Computed values

Na2LaScSeS3 (Pm), +2% biaxial strain in the (010) plane; WC; calculated lowest direct bandgap 1.771 eV
MgHg2Te3 (I-4m2), on the lattice of CdHg2Te3; r2SCAN+D3(BJ); calculated lowest direct bandgap 0.496 eV
SrB₂PtO₆ (R-3, No. 148), +2% biaxial strain in the (11-20) plane; HSE06 hybrid DFT; calculated lowest direct bandgap 4.105 eV
NaCu₃Se₂ (P-3m1, No. 164); HSE06 hybrid DFT; calculated lowest direct bandgap 2.329 eV